Simulation summary

Q: What does PBE give for cubic PtSTe [F-43m, no. 216]?
A: The heat of formation is -0.36 eV/atom.

Task: estimate the revPBE+D3 result for trigonal copper indium aluminum oxide (Cu2InAlO4) [P312, no. 149] (remark: doubtful: it includes the strain energy of another functional's geometry).
Answer: heat of formation -1.50 eV/atom